SrV2O6 (Pnma) | a fit to the RPA's screening (on r2SCAN's bands) | screening parameter μ 1.40 Å⁻¹
Zr-Ni-Ga compound Zr$_2$NiGa$_3$ (Cm), (11$\bar{2}$) slab, spin-unpolarized | DFT (r2SCAN) | surface energy per unit area 1.61 J/m2
In$_4$GeSe$_4$ (Pa$\bar{3}$) | DFT (r2SCAN) | compression modulus 30 GPa
CuGeAsTe (R3m) | r2SCAN+rVV10 | net spin moment 0.00 μ_B/atom
(101) BeHgGe$_2$As$_4$ surface (I$\bar{4}$) | DFT (r2SCAN) (remark: may be polar) | surface energy per unit area 0.70 J/m2
Y3Co (Pnma) | DFT (r2SCAN) | largest site-resolved magnetic moment 0.99 μ_B | magnetisation μ$_{0M}$ 0.00 T | magnitude of the spin polarization at the Fermi level 0.00 % | energy change from FM to the most stable non-FM ordering -19 meV per magnetic atom
(211) inverse spinel nickel ferrite surface (Imma) | r2SCAN+U (remark: may be polar) | surface energy per unit area 1.64 J/m2
lithium lutetium germanide LiLu$_4$Ge$_4$ (Pnma), (121) slab | DFT (r2SCAN) | surface energy per unit area 1.22 J/m2
Li3La2Ni2 (Cmmm) | PBEsol with the coupling to phonons | γ 17.73 mJ/(mol K²)
neodymium gallium antimonide NdGaSb$_2$ (I$\bar{4}$2d) | r2SCAN+rVV10 | cell volume per atom 26.4 Å³/atom
ErSiO (P$\bar{3}$m1) | r2SCAN+rVV10 | cell volume per atom 16.9 Å³/atom
lanthanum zinc oxide La$_3$ZnO (Imma) | isotropic Eliashberg theory in r2SCAN | isotropic Eliashberg T$_c$ (r2SCAN) 2.5 K
CrZrO4 (C2/c), temperature: 300 | Boltzmann equation in the hybrid HSE06 | average fractional linewidth Γ/ω at T = 300 K from the HSE06 phonon BTE 2.51 % | coherence (tunnelling) conductivity normalised to total κ$_L$ at 300 K (HSE06 + BTE) 9.47 %
Cu4ZrTe4 (I-42m) | DFT (r2SCAN) | cell volume per atom 24.8 Å³/atom
Mg2In2TeS4 (P-3m1) | Boltzmann equation in r2SCAN+rVV10 (remark: without scattering by electrons; metallic, and in good metals electrons carry most of the heat; the lattice part leaves out scattering by electrons, so may be too high) | highest-to-lowest directional ratio of lattice thermal conductivity κ$_l$ at 300 K obtained by solving the BTE with r2SCAN force constants 5.04 | lattice thermal conductivity along the least conductive direction at 300 K (BTE, r2SCAN) 1.45 W/(m·K) | isotropically averaged lattice contribution to the thermal conductivity at 300 K (vdW-corrected r2SCAN) 5.34 W/(m·K)
Ca5Al9 (R-3m) | DFT (r2SCAN) | net spin moment 0.00 μ_B/atom
Mn-Fe-Ga compound Mn$_4$FeGa (C2/m) | DFT (r2SCAN) | largest site-resolved magnetic moment 3.42 μ_B | magnetisation μ$_{0M}$ 0.00 T | magnitude of the spin polarization at the Fermi level 0.00 % | energy change from FM to the most stable non-FM ordering -171 meV per magnetic atom
wurtzite InP (P63mc) | r2SCAN+rVV10 | κ$_{lat}$ along the a axis at 300 K from the phonon Boltzmann equation in r2SCAN 58.33 W/(m·K) | κ$_{lat}$,b (300 K, BTE, r2SCAN) 58.33 W/(m·K) | lattice thermal conductivity along the c axis at 300 K (BTE, r2SCAN) 59.77 W/(m·K) | phonon mean free path at which the normalized cumulative κ$_L$ reaches 0.5 (BTE with r2SCAN, T = 300 K) 557.4 nm | isotropic average of the lattice thermal conductivity tensor at 300 K without isotopic disorder (phonon Boltzmann equation, r2SCAN meta-GGA) 59.19 W/(m·K) | relative weight of four-phonon processes in the scattering of heat-conducting phonons at 300 K (r2SCAN Boltzmann transport) 32.3 % [experiment: InP (phase not stated): thermal conductivity = 0.68 W/(cm K) (substrate, typical value), thermal conductivity = 0.68 W/(cm K) (polycrystal, 298 K, n-type, n = 6.3e16 cm-3 at 77 K)]
Y-Ru-Cd compound Y$_4$RuCd (F$\bar{4}$3m) | DFT (r2SCAN) | charge-current spin polarization P$_j$ (majority spin positive) 0.00 % | ω$_p$,min over all directions 0.98 eV | ħω_p (largest principal component) 0.98 eV | resistivity–mean free path product 63.3 10⁻¹⁶ Ω m² | minimum ρλ over the transport axes 63.3 10⁻¹⁶ Ω m² | ρ × λ (worst-case axis) 63.3 10⁻¹⁶ Ω m²
orthorhombic GdVO$_3$ | r2SCAN+U | E$_f$ -3.23 eV per atom
ZrNbC2 (R-3m) | DFT (r2SCAN) | inverse absorption coefficient α⁻¹ at 30.4 nm from time-dependent density functional theory 6.9 nm | inverse absorption coefficient α⁻¹ at 58.4 nm from time-dependent density functional theory 7.9 nm | R(30.4 nm) from TDDFT 4.24 % | R(58.4 nm) from TDDFT 30.8 %
(100) chalcopyrite MgSnP$_2$ surface | DFT (r2SCAN) | surface energy per unit area 0.86 J/m2
Er$_3$B$_5$O$_{12}$ (Pmna), temperature: 300, grain: 20, mass of: Er, mass: 45.0 | Boltzmann equation in r2SCAN, with Er's mass set to 45 | Tr(κ$_{ph}$)/3 at T = 300 K from the phonon Boltzmann equation at the r2SCAN level, with one atomic species assigned a different mass 10.25 W/(m·K) | direction-averaged κ$_L$ at 300 K without isotope scattering (r2SCAN phonon BTE, modified atomic mass for one element) 10.43 W/(m·K) | mean fractional linewidth ⟨Γ/ω⟩ at T = 300 K from the phonon BTE (r2SCAN, one element assigned a different mass) 0.94 % | share of κ$_{lat}$ due to interband phonon tunnelling at 300 K (r2SCAN, Boltzmann equation, mass substitution on one element) 9.49 % | relative weight of four-phonon processes in the scattering of heat-conducting phonons at 300 K after changing the mass of one atomic species (r2SCAN Boltzmann transport) 4.4 % | mean free path Λ$_{50}$ at which the normalized cumulative κ$_{lat}$ reaches 0.5 (r²SCAN BTE, one element's mass modified, T = 300 K) 63.8 nm
scandium bismuth oxide Sc$_2$BiO (P4/nmm) | Eliashberg theory (on r2SCAN's linear response, with PBEsol's spin-orbit correction) | λ⟨ω²⟩ (r2SCAN, with any SOC correction) 273 meV² | logarithmic moment ω$_{log}$ of the Eliashberg spectral function at the r2SCAN level, after any spin-orbit correction 17.8 meV
In2GeS (I-42d) | hybrid DFT (HSE06) | minimum vertical separation between the two lowest conduction bands near the CBM (HSE06, up to 5 eV) 1.66 eV
stannite silver zinc tin sulfide | an optimally tuned hybrid with spin-orbit coupling | calculated VBM–CBM gap 1.61 eV
Zr32C31 (Pm-3m) | DFT (r2SCAN) | compression modulus 224 GPa
mercury indium oxide HgIn$_2$O$_4$ (Fd$\bar{3}$m) | a photodiode's simulation (drift-diffusion, with HSE06's gap and AMSET on r2SCAN's bands) | photodiode 3 dB bandwidth 9.09 GHz | efficiency-bandwidth product 9.09 GHz | saturation photocurrent per unit area 533.9 A/cm² | QE (λ = 355 nm) 100 %
BaMnTeO$_6$ (P$\bar{3}$1c), temperature: 300 | DFT (r2SCAN) (remark: without scattering by spins) | largest principal value of the r2SCAN BTE lattice thermal conductivity tensor at 300 K 8.97 W/(m·K) | isotropic average of the lattice thermal conductivity tensor at 300 K without isotopic disorder (phonon Boltzmann equation, r2SCAN meta-GGA) 7.50 W/(m·K) | κ$_{lat}$ along the a axis at 300 K from the phonon Boltzmann equation in r2SCAN 8.97 W/(m·K) | κ$_{lat}$,b (300 K, BTE, r2SCAN) 8.97 W/(m·K) | lattice thermal conductivity along the c axis at 300 K (BTE, r2SCAN) 4.32 W/(m·K)
YSb$_3$Se$_6$ (P2$_1$/m) | MPB, on r2SCAN+rVV10 with the gap of HSE06 (remark: the shortest wavelength that was tried) | minimum wavelength for anomalous GVD in a waveguide 1349 nm
Ag$_3$Sn$_2$Si$_3$P$_6$ (I$\bar{4}$3m) | G0W0 from r2SCAN, with spin-orbit coupling where it matters, averaged at 300 K, over all directions | ⟨m$_e$*⟩ (G₀W₀) 0.336 mₑ
Sc$_7$NCl$_{12}$ (R$\bar{3}$) | DFT (r2SCAN) | net spin moment 0.00 μ_B/atom